Calculated properties

r²SCAN+rVV10 predicts that Ca2GaBr (space group P21/m) has a calcium 3d density of states at the Fermi energy per eV per calcium atom of 0.16, a gallium 4s density of states at the Fermi energy per eV per gallium atom of 0.010, a gallium 4p density of states at the Fermi energy per eV per gallium atom of 0.11 and a bromine 4p density of states at the Fermi energy per eV per bromine atom of 0.009.